First-principles data

| crystal | system | theory | remark | result |
|---|---|---|---|---|
| P6$_3$/m Si$_3$N$_4$(0001)/P6$_3$/mmc GaSe(0001) heterostructure | - | r2SCAN+rVV10 with HSE06 band edges | - | valence offset (film less substrate) 0.05 eV; conduction offset (film less substrate) 4.05 eV |
| film of CuZn on AlGaN$_2$(0001) | - | r2SCAN with HSE06 band edges | this method failed its lab check | electron barrier 1.71 eV; hole barrier 2.47 eV |
| rock salt-structured MgO(110)–CuPd(110) interface | - | r2SCAN+rVV10 | this method failed a lab check: a work of adhesion's change between two substrates | work of separation 2.03 J/m²; work of adhesion (at most twice the metal's surface energy) 2.03 J/m²; contact angle 88 degrees |
| film of Fm$\bar{3}$m Al(110) on P2$_1$/c Pb$_2$O$_3$(100) | - | r2SCAN+rVV10 with HSE06 band edges | this method failed a lab check: a barrier's change between two metals on one substrate | electron barrier 0.15 eV; hole barrier 1.84 eV |
| R$\bar{3}$m Ba$_3$V$_2$O$_8$(0001) on R$\bar{3}$c Al$_2$O$_3$(0001) | - | r2SCAN+rVV10 | - | work of separation 1.71 J/m²; shortest distance across 1.83 Å; interface dipole -2.48 eV |
| VGe2 on AlGaAs2(001) | - | DFT (r2SCAN) | - | interface energy 1.13 J/m² |
| Cm AlGa$_3$N$_4$(010) [wurtzite (11-20)]/R$\bar{3}$c Ga$_2$O$_3$(01$\bar{1}$2) heterostructure | - | r2SCAN+rVV10 with HSE06 band edges | - | valence offset (film less substrate) 1.19 eV; conduction offset (film less substrate) 0.29 eV |
| F-43m AlAs(100) on Fm-3m BaS(100) | - | r2SCAN+rVV10 | - | work of separation 0.69 J/m²; shortest distance across 2.21 Å; interface dipole 0.90 eV |
| tellurium replacing silicon at the interface between NiSi(001) and Si(001) | sheet concentration of 1.12×10¹⁴ atoms/cm² | DFT (r2SCAN) | a nearly equal site gives another shift; an idealized interface; this method failed its lab check | shift of the electron barrier (doped less clean) -0.16 eV |
| C2/m MgV$_2$O$_6$(201)/Fm$\bar{3}$m HfO$_2$(111) heterostructure | - | r2SCAN+rVV10 with HSE06 band edges | - | valence offset (film less substrate) -1.00 eV; conduction offset (film less substrate) -2.45 eV |
| monolayer ZrS3 on Cu(110) | - | r2SCAN+rVV10 with HSE06 band edges | the sheet didn't stay whole; this method failed a lab check: a barrier's change between two contacts, against spectra | electron barrier 0.515 eV; hole barrier 1.509 eV |
| GaAsP (6.25% P)/InAlAs (18.75% In) heterojunction, (001) orientation, at the in-plane lattice constant of GaAs | - | HSE06+SOC | - | electron barrier from the first layer into the second 0.107 eV; hole barrier from the first layer into the second 0.387 eV; computed first layer's gap 1.354 eV; computed second layer's gap 1.848 eV |
| F-43m AlAs(110) on P63/mmc GaSe(0001) | - | r2SCAN+rVV10 | - | work of separation 0.19 J/m²; shortest distance across 3.57 Å; interface dipole 0.02 eV |
| P$\bar{4}$3n Ag$_3$PO$_4$(110) on P4$_2$/mnm GeO$_2$(100) | - | r2SCAN+rVV10 | - | work of separation 0.86 J/m²; shortest distance across 1.93 Å; interface dipole -2.42 eV |
| Ta$_3$Si/a-HfO$_2$ interface | - | DFT (r2SCAN) | a learned potential made the glass | work function of the parted electrode 3.966 eV; unrelaxed work of separation 2.597 J/m² |
| Sb on InAlAs2(110) | - | DFT (r2SCAN) | - | interface energy 0.63 J/m² |
| ML Bi$_2$Se$_3$ in contact with Ru(10$\bar{1}$0) | - | r2SCAN+rVV10 with HSE06 band edges | the sheet didn't stay whole; this method failed a lab check: a barrier's change between two contacts, against spectra | hole barrier 1.382 eV |
| B in Ag at 900 K | - | DFT (r2SCAN) | - | free energy of segregation to grain boundaries -0.231 eV; segregation energy at the deepest site -0.742 eV; volume added per dissolved atom 10.963 Å³ |
| TiCr2 on Ge(110) | - | DFT (r2SCAN) | - | interface energy 0.55 J/m² |
| P$\bar{4}$m2 AlGaAs$_2$(100) [zincblende (110)]/I$\bar{4}$2d CdSnP$_2$(110) heterostructure | - | r2SCAN+rVV10 with HSE06 band edges | not checked against measurements | valence offset (film less substrate) 0.06 eV; conduction offset (film less substrate) 0.61 eV |
| I$\bar{4}$2d AgGaSe$_2$(110)/I$\bar{4}$2d CdSiAs$_2$(110) heterostructure | - | r2SCAN+rVV10 | not checked against measurements | valence offset (film less substrate) -0.30 eV; conduction offset (film less substrate) -0.59 eV |
| R$\bar{3}$m Bi$_3$Se$_4$(0001) on Fd$\bar{3}$m La$_2$Hf$_2$O$_7$(110) | - | r2SCAN+rVV10 | - | shortest distance across 2.98 Å; interface dipole 0.02 eV |
| P$\bar{6}$m2 GaSe(0001)/Fm$\bar{3}$m CdF$_2$(111) heterostructure | - | r2SCAN+rVV10 with HSE06 band edges | - | valence offset (film less substrate) 3.32 eV; conduction offset (film less substrate) -0.13 eV |
| Ta$_3$Zr/a-ZrO$_2$ interface | - | DFT (r2SCAN) | a learned potential made the glass; this method failed a lab check: effective work function on HfO₂ | effective work function 3.855 eV |